Simulation summary

Within HSE06 on r²SCAN+rVV10 geometries, silicon-doped Hf₀.₅Zr₀.₅O₂, antipolar orthorhombic phase (Pbca), dopant concentration 9.38% of cation sites (fully relaxed, single Zr₁₅Hf₁₄Si₃O₆₄ SQS) (remark: not checked against measurements) is found to have a ΔE relative to the polar Pca2_1 phase of 33.9 meV per formula unit. Within B3LYP-D4/C-PCM, the third transition state in the aqueous cleavage of the Si-O bond of Si(OH)3-OAl(OH)2(H2O) (a cluster model of a silicate of Al) by H3PO4 (3 further explicit waters, etchant at 1 mol/L, associative path; at this point: Si-O breaks and 2 H transfers) is found to have a silicon–oxygen separation along the bond to the leaving group of 2.012 Å and an imaginary frequency (absolute value) of 629 cm^-1. Within RPBE//rev-vdW-DF2, Si₂H₆ on MnP-type RhSi(011), Si-terminated, in the b < a < c axis setting (remark: the same calculation in rev-vdW-DF2 missed its lab check; some starts fell apart, so it may be short-lived) is found to have an adsorption energy E_ads (negative = bound) of 0.09 eV and a formation energy with SiH₄(g) and H₂(g) as reference states of 0.21 eV. Within r²SCAN, an In atom (bonded to 5 O; 2.65 Å from the defect) at interstitial H (charge -1; as a hydroxyl; nearest metals Zn at 2.4 Å, In at 2.6 Å, In at 2.6 Å, Zn at 2.8 Å and In at 3.2 Å) in InGaZnO₄ in the amorphous phase (remark: such values missed their lab check, which had only other elements; a learned potential made the glass; it may ionize in a larger cell; metals trap two of the electrons, and in HSE06 such forms are almost never as stable as charge +1; includes a lasting rearrangement of the glass) is found to have a ¹¹⁵In quadrupolar coupling constant C_Q of -258 MHz and an asymmetry parameter of the nuclear quadrupole interaction of 0.89. Within r²SCAN+rVV10//rev-vdW-DF2, solid Ga2(C10H22N2O2)(Me)4 (C10H22N2O2 has SMILES CC(C)(C)N([O-])CCN([O-])C(C)(C)C) (crystalline molecular solid, C2/c symmetry, primitive-cell Z = 2) (remark: the same calculation in rev-vdW-DF2 missed its lab check on differences between like compounds) is found to have an electronic energy change on sublimation (no vibrational terms) of 120.5 kJ/mol and a heat of sublimation at 298 K (approximated as static energy − 2RT) of 115.5 kJ/mol. Within B3LYP-D4/C-PCM, the first intermediate in the aqueous cleavage of the Si-Cl bond of SiCl2(OH)-Cl by water (3 further explicit waters, in pure water, associative path; at this point: adduct) is found to have a silicon–chlorine separation along the bond to the leaving group of 2.112 Å. A C atom (in C2H6Al; bonded to 3 H and Al, and to Rh of the surface) of reacted AlHMe2 (split into C2H6Al (on Rh) and H (on Rh)) on bare Rh(111) (coverage 1.01 per nm²) was studied in r²SCAN on r²SCAN+rVV10 geometries (remark: other products may be lower), where its ground-state partial charge on C from Bader analysis equals -0.34 e, its Bader charge on C in the core-hole state, including the charge of the hole equals -1.21 e and its increase in the adsorbate's Bader electron population with the core hole (an overestimate of the charge transfer) equals 0.68. Within ωB97M-V//ωB97X-D3(BJ), the gas-phase reaction Hf(CH3O)3Cp + C6H5OH → Hf(OC6H5)(CH3O)2Cp + CH3OH (second reactant: a molecular model of a phenolic hydroxyl; surface modeled: an oxidised carbon mask, or a resist) (remark: not checked against measurements; the saddle lies below the separated products) is found to have an enthalpy of activation at 298 K (singlet pathway, from separated reactants) of -22.8 kJ/mol. Within PBE0-D3(BJ)/SMD//B3LYP-D4, Si-F bond cleavage in Si(SiH₃)₃-F (cluster model of halogen-etched Si) by aqueous OH⁻ (no further explicit waters, etchant at 1 mol/L, associative path) (remark: this method missed its lab check; the change with temperature is unreliable; with so few waters the separated reactants lie too high, so the etchant seems too reactive) is found to have a lg(k/s⁻¹) per bond from Eyring theory at 80 °C and c(etchant) = 1 mol/L of 8.0. Within r²SCAN-D4//ωB97X-D3(BJ), the gas-phase dissociative electron attachment e⁻ + nacnac → CH3NC(CH3)CHC(CH3)N + CH3⁻ (parent molecule: the neutral radical of the N,N'-dimethyl-2,4-pentanediiminato ligand) (remark: not checked against measurements) is found to have a reaction threshold energy from thermochemistry at 0 K of 2.86 eV. Within PBEsol ΔSCF on r²SCAN+rVV10 geometries, an N atom (in C4H12N2Sn; bonded to 2 C and Sn, and to Mo of the surface) of reacted Sn(NMe2)4 (split into C4H12N2Sn (on Mo) and 2 × C2H6N (on Mo)) on pristine Mo(110) (adsorbate coverage of 0.89 per nm²) (remark: not checked against measurements; other products may be lower) is found to have a N 1s BE shift vs. N bonded to 2 C and Sn in Sn(NMe2)4(g) (WF of adsorbate-free surface added) of -0.20 eV. gaseous GeCl2(NEtMe) (name: dichloro(ethylmethylamido)germanium) was studied in ωB97X-D3(BJ), where its Hirshfeld charge of the germanium atom equals 0.34 e, its Hirshfeld charge per Cl atom equals -0.17 e, its Hirshfeld charge of the ethylmethylamido group equals 0.00 e, its integrated spin density on the Ge atom (Hirshfeld partitioning) equals 0.50, its Hirshfeld spin population per Cl atom equals 0.12 and its Hirshfeld spin population of the ethylmethylamido group equals 0.26.